Ga2AlPAs2 in Imm2 by DFT (PBE) (remark: doubtful) -> mean electronic relative permittivity 11.49, long-wavelength refractive index (mean over directions) 3.390
trigonal Se in P3_221, under uniaxial strain of +3% in the [11-20] direction by PBE+D3(BJ) (remark: doubtful) -> mean electronic relative permittivity 19.65, long-wavelength refractive index (mean over directions) 4.433 [measured: unstrained Se (P3121): electronic permittivity = 6.6 (in the basal plane, crystalline, infrared); unstrained Se (trigonal, P3121): refractive index = 3 (middle principal value)]